Calculated properties

Crystal	System	Method	Mean length of its Hf-O bonds to the surface before the kick [Å]	Hf-Cl bond length within the group before the kick [Å]	Q_Bader(group) before recoil [e]	Bader charge on the kicked Hf atom before the kick [e]	Average Bader charge on the bonded O neighbours prior to recoil [e]
hydroxylated monoclinic HfO2(001), with 7.6 bridging OH per nm², then modified (OH replaced by Cl: 1.9 per nm²)	recoil ejection of HfCl from the surface, 1.06 nm² cell, 0 K, initial velocity along the outward normal given to the whole HfCl unit, which is anchored by 5 Hf-O bonds and whose Hf sits 2.25 Å below the top atom	r²SCAN	2.09	2.51	1.88	2.58	-1.30